DFT results

SiO2(101) (α-cristobalite, 4.9 single silanols/nm²), band of the symmetric Si-C stretch of CH3 bonded to Si (mixed with the symmetric Si-O stretch of O bonded to two Si; one mode per cell) at the reacting site before the step O-SiMe3* + ZnEt2 → O-ZnEt* + SiMe3Et (earlier: SiMe3(NMe2) binds at O-H and loses NMe2 as HNMe2), cell covering 1.6 square nanometres; r²SCAN+rVV10 (remark: such values missed their lab check in r2SCAN+rVV10; less sure, as it couples to atoms that were held); harmonic frequency 600 cm^-1; harmonic frequency of the deuterated isotopologue (D replacing H) 545 cm^-1
gallium nitride (GaN), complex of interstitial Li and Fe substituting for Ga, charge 0, Cs symmetry, local vibrational mode: the highest of 6; r²SCAN; harmonic vibrational frequency 787 cm^-1; harmonic vibrational wavenumber after ⁷Li → ⁶Li substitution of the defect Li atom 818 cm^-1
pristine β-Si3N4(0001), band of the C-H stretch of CH3 bonded to two Si (the highest in wavenumber of 3 such; one mode per cell) at the reacting site after the step SiMe3(NMe2) → SiMe3* + NMe2*, cell covering 1.5 square nanometres; GGA-PBEsol (remark: such values missed their lab check in r2SCAN+rVV10; the product may have lower forms); harmonic frequency 3081 cm^-1